Simulation summary

At the DFT (LDA) level, a sheet of TaAsCl in R3m (2 layers) shows a near-Fermi-level density of states (DOS, window half-width ≈ 0.2 eV) of 0.509 states/eV per atom. At the DFT-PBEsol level, TiVS2 in Pmc21 shows a near-Fermi-level density of states (DOS, window half-width ≈ 0.2 eV) of 0.597 states/eV per atom. According to LDA+SOC, the actinium dihydride (111) surface in Fm$\bar{3}$m (6.7 Å thick film) (remark: doubtful) has a near-Fermi-level density of states (DOS, window half-width ≈ 0.2 eV) of 0.613 states/eV per atom. At the DFT (LDA) level, the (110) surface of MnCoB4 in Pmm2 (4.7 Å film) (remark: doubtful) shows a near-Fermi-level density of states (DOS, window half-width ≈ 0.2 eV) of 0.568 states/eV per atom. At the DFT-PBEsol level, the Co$_2$Al (11$\bar{2}$0) surface in P$\bar{3}$m1 (7.9 Å thick film) shows a near-Fermi-level density of states (DOS, window half-width ≈ 0.2 eV) of 1.089 states/eV per atom, a degree of spin polarisation around E$_F$ of -53.96 % and a maximum spin magnetic moment on a single atom of 1.800 μB. According to DFT-PBEsol, the (010) surface of FeCoB2 in Pmc21 (11.7 Å film) has a near-Fermi-level density of states (DOS, window half-width ≈ 0.2 eV) of 0.726 states/eV per atom, a degree of spin polarisation around E$_F$ of -36.94 % and a maximum spin magnetic moment on a single atom of 1.966 μB. According to DFT-PBE, the indium (001) surface in I4/mmm (9.1 Å thick film) (remark: doubtful) has a near-Fermi-level density of states (DOS, window half-width ≈ 0.2 eV) of 0.580 states/eV per atom. According to PBE+D3(BJ), a sheet of SnGeSe4 in P2/m (3 layers) (remark: doubtful) has a near-Fermi-level density of states (DOS, window half-width ≈ 0.2 eV) of 0.108 states/eV per atom. At the DFT-PBEsol level, the InNbSi$_2$ (11$\bar{2}$0) surface in R3m (6.9 Å thick film) shows a near-Fermi-level density of states (DOS, window half-width ≈ 0.2 eV) of 0.499 states/eV per atom. According to DFT-r2SCAN, a (100) film of AgCuAl (about 8 Å thick, with Ni for the outermost Ag) (remark: doubtful) has a near-Fermi-level density of states (DOS, window half-width ≈ 0.2 eV) of 0.335 states/eV per atom. According to DFT-PBEsol, the Co$_3$Si (0001) surface in P6$_3$/mmc (5.9 Å thick film) has a near-Fermi-level density of states (DOS, window half-width ≈ 0.2 eV) of 1.817 states/eV per atom. At the DFT-PBE level, the (110) surface of TiMg in Pm-3m (9.4 Å film) shows a near-Fermi-level density of states (DOS, window half-width ≈ 0.2 eV) of 1.349 states/eV per atom.